Calculated properties

amorphous Al₂O₃ with 7.2×10¹⁴ OH/cm², reaction O-[C2H5]* + MoCl5 → O-MoCl4* + [C2H5]Cl at a full inhibitor layer of iodoethane (bound by EtI + H* → C2H5* + HI; 4.5 per nm²), less one molecule per cell,, lateral cell area 1.11 nm², under 10 Pa of gas | transition-state theory on rev-vdW-DF2//r2SCAN+rVV10 (remark: not checked against measurements; one patch of a glass that a learned potential made; the slab has a lower form; with estimated vibrations) | log10 of the forward rate constant from the adsorbed state (s⁻¹) at 400 °C: 3.1
reaction Ru(EtCp)(dmpd)* → Ru(CH3C(CH)CHC(CH2)CH3)(EtCp)* + H* on Ru(0001) precovered with 10.1 H per nm², 1.59 nm² cell, dmpd: 2,4-dimethylpentadienyl | harmonic transition-state theory on rev-vdW-DF2 (remark: this method missed its lab check on clean surfaces' barriers; the search may have missed a lower arrangement of the layer; may be too fast, as any rise to the separated fragments isn't counted) | log10 of the forward rate constant in s⁻¹ at 200 °C: 8.3 | log10 of the forward rate constant in s⁻¹ at 300 °C: 9.2 | log10 of the forward rate constant in s⁻¹ at 400 °C: 9.7
amorphous indium gallium zinc oxide with an atomic ratio of In:Ga:Zn = 4:2:3, Zn atom (bonded to 4 O; 2.64 Å from the defect) at interstitial H (charge +1; as a hydroxyl; nearest metals Zn at 2.4 Å, Zn at 2.5 Å, Zn at 2.6 Å, In at 2.8 Å and In at 3.6 Å) | HSE06 on r2SCAN geometries (remark: such values missed their lab check; a learned potential made the glass; includes a lasting rearrangement of the glass) | ⁶⁷Zn quadrupolar coupling constant C_Q: 18.4 MHz
gas-phase dissociative ionization e⁻ + SiH3(nPr) → SiH3⁺ + nPr + 2 e⁻ | CCSD(T)//ωB97X-D3(BJ) (remark: not checked against measurements) | thermodynamic threshold energy at 0 K: 11.69 eV
La-doped, O-deficient tetragonal HfO₂ (P42/nmc) with La on 6.25% of cation sites and compensating vacancies on 1.56% of O sites, on a (001) polar-phase template at -2% epitaxial strain, in its own energetically favored orientation, one Hf₃₀La₂O₆₃ quasirandom configuration | r2SCAN+rVV10 (remark: this method missed its lab check; the tetragonal cell is distorted, and is tetragonal only on average) | tr(ε^S)/3 (static, relative): 30.3 | static relative permittivity perpendicular to the film (constant strain, fourfold axis normal to the film): 22.6 | smallest principal value of ε_r^S (static): 22.5 | middle eigenvalue of the static dielectric tensor at fixed strain: 30.1 | highest principal static relative permittivity at constant strain: 38.2
rhombohedral YOF (R3̄m, rhombohedral), phosphorus replacing fluorine, each chemical potential set to the energy per atom of the pure element | r2SCAN with HSE06 band edges (remark: not checked against measurements) | defect formation energy E^f for a mid-gap Fermi level: 9.85 eV | equilibrium charge state for a mid-gap Fermi level: 2 e
gaseous SeOF2, name: difluorooxoselenium | ωB97X-D3(BJ) | Se Hirshfeld charge: 0.65 e | O Hirshfeld charge: -0.33 e | Hirshfeld charge per F atom: -0.16 e
gas-phase reaction ReF6 → ReF5 + F | CCSD(T)//PBE0-D3(BJ) (remark: spin-orbit coupling is treated only roughly) | BDE_298: 372.5 kJ/mol
the aqueous equilibrium [Ag(H2O)5]⁺ + NH3 ⇌ [Ag(NH3)(H2O)3]⁺ + 2 H2O | LC-ωPBE-D3(BJ)/SMD//B3LYP-D4 with no outer waters (remark: the same calculation in ωB97M-V/SMD missed its lab check; the method's mean absolute error on like measurements is 8.8 log units; a structure keeps a stray imaginary mode) | log K for binding at 25 °C: 8.1
Cl-passivated Si(001)-(2×1), reaction SiH4(g) + Cl* → H* + SiH3Cl(g) (exchange with a surface group; the two bonds swap partners) at a surface Si atom, 2.36 nm² slab cell | rev-vdW-DF2//r2SCAN+rVV10 (remark: not checked against measurements; includes a rearrangement after desorption) | energetic span δE, max(E_j − E_i) with state j after state i, desorption included: 1.49 eV
amorphous InGaZnO4 of low density (5.53 g/cm³), O atom (bonded to 3 In; 2.79 Å from the defect) at an O vacancy holding one H (charge +1; as H on metal; the missing O was bonded to 1 In, 1 Ga and 1 Zn; nearest metals Zn at 1.9 Å, In at 2.1 Å, Ga at 2.7 Å, Zn at 3.4 Å and Zn at 3.4 Å) | r²SCAN (remark: not checked against measurements; a learned potential made the glass; includes a lasting rearrangement of the glass; without the cell's charged background, about 0.2 eV higher per unit of positive charge; with the core hole its sign may differ) | initial-state contribution to the O 1s binding energy shift from the average over O atoms in the defect-free film: 0.01 eV | initial-state ΔBE(O 1s) vs. the same atom without the defect: 0.09 eV
bixbyite In₂O₃, aluminum replacing indium, on In bonded to 6 O at 2.18 Å on average, magnetization 1 μB per cell at charge +1 and 0 μB per cell at charge 0, not the lowest-energy form at charge +1 | HISS (remark: such values missed their lab check) | effective phonon energy at charge +1, +1/0 configuration coordinate: 29 meV | reorganisation energy λ for q = 0, starting at the q = +1 equilibrium geometry: 1.49 eV | S (q = 0, from the q = +1 geometry): 39 | effective phonon energy at charge 0, +1/0 configuration coordinate: 35 meV | luminescence band width at 0 K for capture of an electron by the defect with charge +1: 0.55 eV
4H-SiC (P63mc), C on Si's site next to interstitial H, on the hexagonal site of Si, net spin 0 μB at charge +1 and 1 μB at charge 0, in a metastable form at charge +1 | DD-r2SCAN (remark: such values missed their lab check) | E_em for electron capture at q = +1 (vertical, if radiative): 1.66 eV | optical ionization energy (vertical) for electron detrapping from charge 0: 2.36 eV | vertical emission energy for recombination of a valence band hole with the defect in charge state 0: 1.14 eV | E_abs for hole photoemission to the valence band from q = +1 (vertical): 1.84 eV
pristine RuAl (110) facet, Si atom (bonded to 3 H and N) of intact adsorbed SiH3(NMe2), adsorbed at an areal density of 1.00/nm² | PBEsol ΔSCF on r2SCAN+rVV10 geometries (remark: not checked against measurements; at best metastable, as a reacted form is lower) | core-level Si 2p3/2 binding-energy shift (relative to Si bonded to 3 H and N in gaseous SiH3(NMe2), after adding the adsorbate-free surface's work function): -0.77 eV
amorphous MoO₃ surface (4.1 OH nm⁻²) representing the native oxide on Mo relative to the amorphous SiO₂ surface (4.1 OH nm⁻²), initial uptake of tricarbonyl(trimethylenemethane)ruthenium after the inhibitor 3-hexyne (100 Pa; a full layer wherever it stays), precursor partial pressure 10 Pa | transition-state theory on HSE06-D3(BJ)//r2SCAN+rVV10 (no better than guessing on published processes) (remark: r2SCAN+rVV10 missed its lab check on sticking probabilities; first steps on ideal surfaces, not a film's selectivity; one patch of a glass that a learned potential made; the limits are for a further step that takes 1 s or no time; the reference surface relaxed to a lower form; the slab has a lower form; this approach missed its lab check on selectivity; uptake on oxidised Mo is rough) | lower limit of log10 of the uptake rate on oxidized Mo over that on SiO₂ at 250 °C: 1.4 | lower limit of log10 of the uptake rate on oxidized Mo over that on SiO₂ at 350 °C: -0.6 | log10 of the oxidized-Mo/SiO₂ uptake rate ratio, upper limit, at 250 °C: 3.7 | log10 of the oxidized-Mo/SiO₂ uptake rate ratio, upper limit, at 350 °C: 6.1
acetylacetone (enol) adsorbed on α-cristobalite SiO2(101) with 4.9 single silanols per nm², molecularly adsorbed at 0.61 per nm² | CCSD(T)-corrected RPA+rSE//r2SCAN+rVV10 (remark: this method missed its lab check) | binding energy to the surface (negative if bound): -0.89 eV